tetragonal Nb8Ta (space group I4/mmm) was studied in r2SCAN, where its D(EF) with spin-orbit interaction equals 1.40 per eV per atom and its spin-orbit-corrected cohesive energy E_coh equals 6.48 eV/atom.